Calculated properties

## monoclinic C1 Ge8 Sn5 (space group Cm), neutral germanium vacancy (site 7 of 8), 42 atoms per supercell, pure elements as reference
LDA results
remark: doubtful: it includes the strain energy of another functional's geometry
defect formation energy: 2.1 eV

## tetragonal Ge2 Nb1 Ti1 Y2 (space group P4̄m2), neutral yttrium vacancy, 24 atoms per supercell, pure elements as reference
PET-OMAD-S (machine-learned potential) results
defect formation energy: 3.3 eV

## orthorhombic Cd5 S3 Se2 (space group Immm), neutral selenium vacancy, 30 atoms per supercell, pure elements as reference
r²SCAN-L results
remark: doubtful: it includes the strain energy of another functional's geometry
defect formation energy: 2.4 eV

## tetragonal Ca1 La5 S8 (space group I4̄), neutral antisite calcium on the lanthanum sublattice (site 1 of 2), 28 atoms per supercell, pure elements as reference
HSE06 results
remark: doubtful: it includes the strain energy of another functional's geometry
defect formation energy: -0.1 eV

## orthorhombic Ag4 Au1 Ga1 (space group Amm2), neutral antisite gold on the gallium sublattice, 36 atoms per supercell, pure elements as reference
GGA-PBEsol results
defect formation energy: -0.1 eV

## tetragonal As4 Ga5 Sb1 (space group I4̄), neutral interstitial arsenic, 40 atoms per supercell, pure elements as reference
MACE-MPA-0 (machine-learned potential) results
defect formation energy: 2.4 eV

## Sc6InGa5 (space group Immm), neutral Sc-on-Ga antisite (site 2 of 3), 24-atom cell, from the pure elements
PET-OMat-S (machine-learned potential) results
defect formation energy: 0.6 eV

## orthorhombic As1 Ni2 Y5 (space group Fmmm), neutral nickel vacancy, 32 atoms per supercell, pure elements as reference
r²SCAN results
defect formation energy: 1.5 eV

## In4Se3S (space group Imm2), neutral In interstitial, 32-atom cell, from the pure elements
SevenNet-0+D3(BJ) (machine-learned potential) results
remark: doubtful: the cells may differ in a second way, such as a distortion that only some of them made, so their differences needn't come from the stated change
defect formation energy: 0.5 eV

## K2Y4Cu4Se9 (space group C2/m), neutral Se vacancy (site 2 of 5), 38-atom cell, from the pure elements
LDA results
remark: doubtful: it includes the strain energy of another functional's geometry
defect formation energy: 3.8 eV

## rhombohedral As1 Ga4 In1 Sb4 (space group R3m), neutral interstitial gallium, 30 atoms per supercell, pure elements as reference
rMS-RPBEl results
remark: doubtful: it includes the strain energy of another functional's geometry
defect formation energy: 1.5 eV

## monoclinic Ge5 Si2 Sn1 (space group Pm), neutral antisite silicon on the tin sublattice, 32 atoms per supercell, pure elements as reference
vdW-DF3-opt2 results
remark: doubtful: it includes the strain energy of another functional's geometry
defect formation energy: -0.4 eV

## rhombohedral C1 Pd1 Ta2 (space group R3̄m), neutral carbon vacancy, 28 atoms per supercell, pure elements as reference
r²SCAN results
defect formation energy: 2.4 eV

## monoclinic Os1 Ru1 Se4 (space group P2/m), neutral ruthenium vacancy, 24 atoms per supercell, pure elements as reference
PET-OMat-S (machine-learned potential) results
defect formation energy: 1.6 eV

## trigonal Cu6 La2 P3 (space group P31m), neutral copper vacancy (10-fold site), 33 atoms per supercell, pure elements as reference
GGA-PBEsol results
defect formation energy: 0.7 eV

## rhombohedral Al2 Cu1 Ni2 (space group R3m), neutral copper vacancy, 35 atoms per supercell, pure elements as reference
r²SCAN results
defect formation energy: 1.3 eV